{"formula": "MgNi3Si6", "sg": "R-3m", "xc": "r2SCAN meta-GGA", "nearest neighbours (Ni–Si) [Å]": 2.28, "nearest neighbours (Mg–Ni) [Å]": 2.66}